ZrAu2 (I4/mmm): theory against experiment

Lattice constant a
- calculated, revPBE: 3.616 Å
- calculated, PBEsol: 3.541 Å
- calculated, PBE: 3.595 Å
- calculated, r2SCAN: 3.576 Å
- calculated, HSE06: 3.555 Å
- calculated, r2SCAN+rVV10: 3.554 Å
- calculated, PBE0: 3.569 Å
- calculated, r2SCAN+D3: 3.55 Å
- calculated, vdW-DF-cx: 3.546 Å
- calculated, RPBE: 3.624 Å
- calculated, PBE+D3: 3.547 Å
- calculated, LDA: 3.517 Å
- calculated, r2SCAN+D4: 3.562 Å
- calculated, optB88-vdW: 3.596 Å
- lab: 3.53 Å (MoSi2 type)
- lab: 3.544 Å (MoSi2 type)

Lattice constant c
- calculated, revPBE+D3: 8.743 Å
- calculated, HSE06: 8.8 Å
- calculated, vdW-DF2: 9.109 Å
- calculated, optB86b-vdW: 8.794 Å
- calculated, SCAN: 8.704 Å
- calculated, PBEsol: 8.732 Å
- calculated, LDA: 8.655 Å
- calculated, revTPSS: 8.786 Å
- calculated, MS2: 8.751 Å
- calculated, PBE: 8.849 Å
- calculated, PBE0: 8.789 Å
- calculated, optB88-vdW: 8.833 Å
- calculated, r2SCAN+D4: 8.803 Å
- calculated, r2SCAN: 8.795 Å
- lab: 8.732 Å (MoSi2 type)